First-principles data

Task: estimate the r2SCAN meta-GGA result for MgGa₂S₄ (magnesium thiogallate) (space group P4̄2m, No. 111).
Answer: Ga 4s electron count per atom (filled states) 1.0, occupied Ga 4s band center relative to the valence band maximum -7.31 eV, Ga 4p electron count per atom (filled states) 1.7, S 3p electron count per atom (filled states) 4.8 and occupied S 3p band center relative to the valence band maximum -2.12 eV

Q: What does r2SCAN+rVV10 give for C₁₄H₁₈Br₂N₂Pd (space group P1̄, No. 2)?
A: The N 2p electron count per atom (filled states) is 3.6, the occupied N 2p band center relative to the valence band maximum is -5.39 eV, the H 1s electron count per atom (filled states) is 0.7, the occupied H 1s band center relative to the valence band maximum is -5.31 eV, the Pd 4d electron count per atom (filled states) is 8.8 and the occupied Pd 4d band center relative to the valence band maximum is -1.50 eV.